Relaxed structures from a DFT study of these cases:
- a 2-atom Au cluster on Mo(110), with half a layer of O in threefold hollows (2×1)
- a single Au adatom on Mo(110), with half a layer of O in threefold hollows (2×1)
- a 3-atom Au cluster on Mo(110), with half a layer of O in threefold hollows (2×1)
- a 4-atom Au cluster on Mo(110), with half a layer of O in threefold hollows (2×1)
- a 5-atom Au cluster on Mo(110), with half a layer of O in threefold hollows (2×1)
- a 6-atom Au cluster on Mo(110), with half a layer of O in threefold hollows (2×1)

They can include metastable forms and reference structures, such as a clean host or a free molecule. Learned potentials proposed many of the starting structures, and made any amorphous part.

A slab (Au5Mo64O8), relaxed in r2SCAN+rVV10 with the first 32 atoms held:
77
Lattice="10.8912 0 0 -3.6304 10.2683 0 0 0 26.3" pbc="T T F"
Mo 0.908 1.284 2
Mo 3.63 1.284 2
Mo 6.353 1.284 2
Mo 9.076 1.284 2
Mo 0 3.851 2
Mo 2.723 3.851 2
Mo 5.446 3.851 2
Mo 8.168 3.851 2
Mo -0.908 6.418 2
Mo 1.815 6.418 2
Mo 4.538 6.418 2
Mo 7.261 6.418 2
Mo -1.815 8.985 2
Mo 0.908 8.985 2
Mo 3.63 8.985 2
Mo 6.353 8.985 2
Mo 0 0 4.223
Mo 2.723 0 4.223
Mo 5.446 0 4.223
Mo 8.168 0 4.223
Mo -0.908 2.567 4.223
Mo 1.815 2.567 4.223
Mo 4.538 2.567 4.223
Mo 7.261 2.567 4.223
Mo -1.815 5.134 4.223
Mo 0.908 5.134 4.223
Mo 3.63 5.134 4.223
Mo 6.353 5.134 4.223
Mo -2.723 7.701 4.223
Mo 0 7.701 4.223
Mo 2.723 7.701 4.223
Mo 5.446 7.701 4.223
Mo 9.052 1.295 6.398
Mo 8.149 3.866 6.408
Mo 7.248 6.433 6.403
Mo 6.339 9.002 6.399
Mo 0.903 1.281 6.464
Mo 3.614 1.304 6.469
Mo 6.33 1.306 6.493
Mo -0.004 3.855 6.479
Mo 2.705 3.869 6.46
Mo 5.442 3.877 6.474
Mo -0.916 6.41 6.469
Mo 1.795 6.435 6.459
Mo 4.541 6.445 6.455
Mo -1.821 8.979 6.462
Mo 0.895 8.995 6.478
Mo 3.619 8.998 6.483
Mo 10.764 0.077 8.578
Mo 9.858 2.635 8.595
Mo 8.98 5.231 8.613
Mo 8.065 7.78 8.589
Mo 5.343 0.07 8.718
Mo 1.791 2.536 8.728
Mo 7.277 2.534 8.668
Mo 4.436 2.678 8.69
Mo 6.372 5.106 8.666
Mo 3.529 5.253 8.651
Mo 0.002 7.664 8.742
Mo 5.464 7.668 8.657
Mo 2.634 7.758 8.714
Mo -0.945 10.241 8.71
Mo 4.551 10.233 8.659
Mo 0.931 5.104 8.75
O 1.212 0.88 9.805
O 6.856 0.936 9.83
O 0.282 3.451 9.811
O 5.946 3.507 9.829
O -0.542 6.014 9.843
O 5.008 6.073 9.819
O -1.483 8.586 9.812
O 4.121 8.624 9.825
Au 4.013 1.113 10.871
Au 3.006 3.787 10.872
Au 1.334 8.7 10.928
Au 3.457 2.402 13.109
Au 0.675 10.043 13.144

A slab (Au5Mo64O8), relaxed in RPBE with the first 32 atoms held:
77
Lattice="10.8912 0 0 -3.6304 10.2683 0 0 0 26.3" pbc="T T F"
Mo 0.908 1.284 2
Mo 3.63 1.284 2
Mo 6.353 1.284 2
Mo 9.076 1.284 2
Mo 0 3.851 2
Mo 2.723 3.851 2
Mo 5.446 3.851 2
Mo 8.168 3.851 2
Mo -0.908 6.418 2
Mo 1.815 6.418 2
Mo 4.538 6.418 2
Mo 7.261 6.418 2
Mo -1.815 8.985 2
Mo 0.908 8.985 2
Mo 3.63 8.985 2
Mo 6.353 8.985 2
Mo 0 0 4.223
Mo 2.723 0 4.223
Mo 5.446 0 4.223
Mo 8.168 0 4.223
Mo -0.908 2.567 4.223
Mo 1.815 2.567 4.223
Mo 4.538 2.567 4.223
Mo 7.261 2.567 4.223
Mo -1.815 5.134 4.223
Mo 0.908 5.134 4.223
Mo 3.63 5.134 4.223
Mo 6.353 5.134 4.223
Mo -2.723 7.701 4.223
Mo 0 7.701 4.223
Mo 2.723 7.701 4.223
Mo 5.446 7.701 4.223
Mo 9.049 1.296 6.431
Mo 8.146 3.867 6.441
Mo 7.244 6.432 6.434
Mo 6.336 9.001 6.431
Mo 0.906 1.281 6.507
Mo 3.613 1.302 6.522
Mo 6.327 1.302 6.543
Mo -0.001 3.855 6.521
Mo 2.707 3.866 6.51
Mo 5.44 3.871 6.521
Mo -0.914 6.413 6.513
Mo 1.793 6.436 6.507
Mo 4.538 6.441 6.499
Mo -1.82 8.979 6.504
Mo 0.892 8.998 6.53
Mo 3.616 8.996 6.528
Mo 10.762 0.087 8.642
Mo 7.271 2.539 8.736
Mo 9.854 2.644 8.657
Mo 6.366 5.111 8.733
Mo 3.523 5.248 8.738
Mo 8.974 5.242 8.676
Mo 5.459 7.672 8.723
Mo 8.062 7.791 8.654
Mo 4.546 10.239 8.726
Mo 5.337 0.069 8.831
Mo 1.782 2.55 8.821
Mo 4.432 2.667 8.798
Mo 0.914 5.115 8.831
Mo -0.008 7.679 8.834
Mo 2.633 7.761 8.799
Mo -0.948 10.254 8.809
O 1.192 0.886 9.917
O 6.881 0.948 9.943
O 0.263 3.457 9.919
O 5.966 3.519 9.94
O 5.022 6.08 9.926
O -1.504 8.587 9.928
O 4.141 8.632 9.931
O -0.557 6.017 9.955
Au 4.027 1.097 11.077
Au 3.01 3.796 11.05
Au 1.354 8.651 11.107
Au 3.48 2.429 13.376
Au 0.743 10.003 13.413

A slab (Au5Mo64O8), relaxed in PBEsol with the first 32 atoms held:
77
Lattice="10.8912 0 0 -3.6304 10.2683 0 0 0 26.3" pbc="T T F"
Mo 0.908 1.284 2
Mo 3.63 1.284 2
Mo 6.353 1.284 2
Mo 9.076 1.284 2
Mo 0 3.851 2
Mo 2.723 3.851 2
Mo 5.446 3.851 2
Mo 8.168 3.851 2
Mo -0.908 6.418 2
Mo 1.815 6.418 2
Mo 4.538 6.418 2
Mo 7.261 6.418 2
Mo -1.815 8.985 2
Mo 0.908 8.985 2
Mo 3.63 8.985 2
Mo 6.353 8.985 2
Mo 0 0 4.223
Mo 2.723 0 4.223
Mo 5.446 0 4.223
Mo 8.168 0 4.223
Mo -0.908 2.567 4.223
Mo 1.815 2.567 4.223
Mo 4.538 2.567 4.223
Mo 7.261 2.567 4.223
Mo -1.815 5.134 4.223
Mo 0.908 5.134 4.223
Mo 3.63 5.134 4.223
Mo 6.353 5.134 4.223
Mo -2.723 7.701 4.223
Mo 0 7.701 4.223
Mo 2.723 7.701 4.223
Mo 5.446 7.701 4.223
Mo 0.902 1.282 6.441
Mo 9.05 1.296 6.378
Mo 2.705 3.87 6.443
Mo 5.439 3.879 6.448
Mo 8.148 3.868 6.388
Mo -0.917 6.412 6.446
Mo 1.793 6.436 6.44
Mo 4.537 6.447 6.432
Mo 7.245 6.434 6.382
Mo -1.823 8.979 6.438
Mo 6.335 9.002 6.378
Mo 3.612 1.303 6.451
Mo 6.327 1.307 6.467
Mo -0.004 3.856 6.458
Mo 0.893 8.996 6.457
Mo 3.614 9 6.46
Mo 10.764 0.083 8.537
Mo 8.065 7.789 8.547
Mo 7.267 2.542 8.618
Mo 9.86 2.642 8.555
Mo 4.445 2.69 8.649
Mo 6.361 5.115 8.615
Mo 8.982 5.241 8.566
Mo 3.533 5.271 8.616
Mo 5.452 7.677 8.609
Mo 4.541 10.241 8.614
Mo 5.349 0.084 8.676
Mo 1.775 2.538 8.685
Mo 0.919 5.108 8.708
Mo -0.014 7.67 8.7
Mo 2.638 7.767 8.674
Mo -0.959 10.244 8.669
O 1.213 0.881 9.764
O 6.863 0.943 9.783
O 0.29 3.454 9.77
O 5.958 3.515 9.781
O -0.536 6.013 9.798
O 5.024 6.079 9.776
O -1.482 8.584 9.771
O 4.123 8.627 9.78
Au 4.016 1.117 10.817
Au 3.026 3.763 10.805
Au 1.323 8.729 10.864
Au 3.445 2.393 13.051
Au 0.658 10.049 13.085

A slab (Au6Mo64O8), relaxed in r2SCAN+rVV10 with the first 32 atoms held:
78
Lattice="10.8912 0 0 -3.6304 10.2683 0 0 0 26.3" pbc="T T F"
Mo 0.908 1.284 2
Mo 3.63 1.284 2
Mo 6.353 1.284 2
Mo 9.076 1.284 2
Mo 0 3.851 2
Mo 2.723 3.851 2
Mo 5.446 3.851 2
Mo 8.168 3.851 2
Mo -0.908 6.418 2
Mo 1.815 6.418 2
Mo 4.538 6.418 2
Mo 7.261 6.418 2
Mo -1.815 8.985 2
Mo 0.908 8.985 2
Mo 3.63 8.985 2
Mo 6.353 8.985 2
Mo 0 0 4.223
Mo 2.723 0 4.223
Mo 5.446 0 4.223
Mo 8.168 0 4.223
Mo -0.908 2.567 4.223
Mo 1.815 2.567 4.223
Mo 4.538 2.567 4.223
Mo 7.261 2.567 4.223
Mo -1.815 5.134 4.223
Mo 0.908 5.134 4.223
Mo 3.63 5.134 4.223
Mo 6.353 5.134 4.223
Mo -2.723 7.701 4.223
Mo 0 7.701 4.223
Mo 2.723 7.701 4.223
Mo 5.446 7.701 4.223
Mo 0.919 1.306 6.445
Mo 3.618 1.3 6.433
Mo 9.058 1.304 6.427
Mo 2.714 3.862 6.422
Mo 5.452 3.862 6.447
Mo 8.148 3.866 6.433
Mo 1.792 6.43 6.421
Mo 7.246 6.434 6.445
Mo 6.332 8.993 6.421
Mo 6.349 1.294 6.494
Mo -0.007 3.857 6.484
Mo -0.928 6.421 6.465
Mo 4.524 6.417 6.461
Mo -1.827 8.986 6.452
Mo 0.901 9.006 6.457
Mo 3.619 8.996 6.494
Mo 10.77 0.096 8.588
Mo 4.452 2.659 8.65
Mo 9.883 2.655 8.637
Mo 3.519 5.22 8.598
Mo 8.053 7.796 8.647
Mo -0.948 10.265 8.646
Mo 5.356 0.112 8.7
Mo 7.277 2.538 8.697
Mo 1.847 2.558 8.71
Mo 0.919 5.106 8.675
Mo 6.347 5.087 8.723
Mo 8.981 5.19 8.671
Mo -0.006 7.673 8.682
Mo 2.612 7.748 8.681
Mo 5.402 7.662 8.681
Mo 4.573 10.238 8.721
O 1.246 0.935 9.783
O 0.396 3.488 9.815
O -0.462 6.025 9.82
O 4.876 6.013 9.814
O -1.385 8.64 9.77
O 4.004 8.589 9.83
O 6.86 0.939 9.86
O 5.872 3.47 9.852
Au 6.69 8.898 10.824
Au 3.905 1.111 10.856
Au 7.717 6.231 10.877
Au 1.272 8.685 10.871
Au -2.305 8.155 12.525
Au -0.16 9.674 12.891

A slab (Au6Mo64O8), relaxed in RPBE with the first 32 atoms held:
78
Lattice="10.8912 0 0 -3.6304 10.2683 0 0 0 26.3" pbc="T T F"
Mo 0.908 1.284 2
Mo 3.63 1.284 2
Mo 6.353 1.284 2
Mo 9.076 1.284 2
Mo 0 3.851 2
Mo 2.723 3.851 2
Mo 5.446 3.851 2
Mo 8.168 3.851 2
Mo -0.908 6.418 2
Mo 1.815 6.418 2
Mo 4.538 6.418 2
Mo 7.261 6.418 2
Mo -1.815 8.985 2
Mo 0.908 8.985 2
Mo 3.63 8.985 2
Mo 6.353 8.985 2
Mo 0 0 4.223
Mo 2.723 0 4.223
Mo 5.446 0 4.223
Mo 8.168 0 4.223
Mo -0.908 2.567 4.223
Mo 1.815 2.567 4.223
Mo 4.538 2.567 4.223
Mo 7.261 2.567 4.223
Mo -1.815 5.134 4.223
Mo 0.908 5.134 4.223
Mo 3.63 5.134 4.223
Mo 6.353 5.134 4.223
Mo -2.723 7.701 4.223
Mo 0 7.701 4.223
Mo 2.723 7.701 4.223
Mo 5.446 7.701 4.223
Mo 0.919 1.301 6.49
Mo 3.619 1.298 6.478
Mo 6.348 1.294 6.541
Mo 9.058 1.304 6.469
Mo -0.011 3.858 6.526
Mo 2.712 3.86 6.459
Mo 5.449 3.861 6.491
Mo 8.143 3.87 6.473
Mo -0.928 6.424 6.511
Mo 1.788 6.433 6.461
Mo 4.522 6.416 6.505
Mo 7.243 6.434 6.489
Mo -1.828 8.985 6.502
Mo 0.897 9.008 6.503
Mo 3.619 8.996 6.537
Mo 6.333 8.99 6.465
Mo 2.68 0.004 8.741
Mo 10.761 0.091 8.674
Mo 4.446 2.658 8.737
Mo 9.876 2.666 8.704
Mo 0.909 5.114 8.745
Mo 3.514 5.223 8.666
Mo 8.047 7.792 8.743
Mo 5.347 0.111 8.799
Mo 1.829 2.563 8.78
Mo 7.265 2.553 8.77
Mo 6.337 5.102 8.812
Mo 8.976 5.204 8.755
Mo -0.01 7.687 8.768
Mo 5.399 7.672 8.768
Mo 2.607 7.758 8.757
Mo 4.558 10.251 8.79
O 1.237 0.944 9.89
O 0.399 3.495 9.921
O -0.453 6.03 9.931
O 4.856 6.017 9.925
O -1.394 8.644 9.89
O 4.001 8.604 9.935
O 6.878 0.959 9.973
O 5.868 3.477 9.964
Au 3.918 1.099 11.036
Au 1.297 8.653 11.045
Au 6.696 8.892 10.998
Au 7.725 6.198 11.056
Au -2.495 8.077 12.961
Au -0.201 9.613 13.118

A slab (Au6Mo64O8), relaxed in PBEsol with the first 32 atoms held:
78
Lattice="10.8912 0 0 -3.6304 10.2683 0 0 0 26.3" pbc="T T F"
Mo 0.908 1.284 2
Mo 3.63 1.284 2
Mo 6.353 1.284 2
Mo 9.076 1.284 2
Mo 0 3.851 2
Mo 2.723 3.851 2
Mo 5.446 3.851 2
Mo 8.168 3.851 2
Mo -0.908 6.418 2
Mo 1.815 6.418 2
Mo 4.538 6.418 2
Mo 7.261 6.418 2
Mo -1.815 8.985 2
Mo 0.908 8.985 2
Mo 3.63 8.985 2
Mo 6.353 8.985 2
Mo 0 0 4.223
Mo 2.723 0 4.223
Mo 5.446 0 4.223
Mo 8.168 0 4.223
Mo -0.908 2.567 4.223
Mo 1.815 2.567 4.223
Mo 4.538 2.567 4.223
Mo 7.261 2.567 4.223
Mo -1.815 5.134 4.223
Mo 0.908 5.134 4.223
Mo 3.63 5.134 4.223
Mo 6.353 5.134 4.223
Mo -2.723 7.701 4.223
Mo 0 7.701 4.223
Mo 2.723 7.701 4.223
Mo 5.446 7.701 4.223
Mo 0.917 1.308 6.424
Mo 3.619 1.301 6.418
Mo 9.058 1.305 6.411
Mo 2.711 3.862 6.403
Mo 5.447 3.863 6.424
Mo 8.144 3.869 6.414
Mo -0.932 6.422 6.441
Mo 1.788 6.43 6.403
Mo 4.518 6.417 6.439
Mo 7.241 6.432 6.425
Mo -1.829 8.989 6.424
Mo 0.899 9.008 6.441
Mo 6.33 8.992 6.407
Mo 6.349 1.298 6.466
Mo -0.013 3.86 6.461
Mo 3.617 8.998 6.474
Mo 10.773 0.113 8.557
Mo 7.266 2.547 8.648
Mo 4.458 2.671 8.616
Mo 9.885 2.67 8.598
Mo 0.909 5.11 8.632
Mo 3.517 5.227 8.561
Mo 8.983 5.197 8.632
Mo -0.027 7.672 8.64
Mo 5.386 7.661 8.644
Mo 2.61 7.756 8.643
Mo 8.051 7.809 8.598
Mo -0.962 10.265 8.609
Mo 5.366 0.128 8.655
Mo 1.837 2.566 8.665
Mo 6.332 5.097 8.681
Mo 4.563 10.243 8.681
O 1.258 0.942 9.744
O -1.389 8.639 9.732
O 6.869 0.946 9.815
O 0.408 3.49 9.771
O 5.885 3.474 9.81
O -0.461 6.023 9.779
O 4.877 6.011 9.778
O 4.001 8.591 9.791
Au 3.915 1.097 10.796
Au 7.711 6.257 10.813
Au 1.259 8.712 10.801
Au 6.686 8.893 10.759
Au -2.381 8.149 12.523
Au -0.216 9.65 12.799
